Crystal	System	Theory	Remark	Si 2p3/2 binding energy (referenced to the vacuum level of the adsorbate-free surface, calibrated to one measured line) [eV]	Si 2p3/2 binding energy shift relative to the substrate peak [eV]
Si(100)-(2×1):H with H–Si–Si–H dimers	surface Si atom (bonded to 3 Si, and to Sb of the adsorbate; level with the adsorbate-free surface's top heavy atom) beside the adsorbed product of the step Si-H* + SbCl3 → Si-SbCl2* + HCl, coverage = 0.85/nm2	PBEsol ΔSCF on r2SCAN+rVV10 geometries	its lab check passed, but had no case like this; the product may have lower forms; less sure, as electrons probably drifted into a level that the hole pulls down	104.26	0.27
α-cristobalite SiO$_{2}$(101) slab with single (Q3) silanols at a coverage of 4.9 nm⁻²	Si atom (in C3H9ClSbSiTe; bonded to 3 C and Te) of the adsorbed product of the step O-SbCl2* + Te(SiMe3)2 → O-SbCl(Te(SiMe3))* + SiMe3Cl (earlier: SbCl3 binds at O-H and loses Cl as HCl), coverage = 0.61/nm2	PBEsol ΔSCF on r2SCAN+rVV10 geometries	its lab check passed, but had no case like this; the product may have lower forms; less sure, as electrons probably drifted into a level that the hole pulls down	105.83	-2.57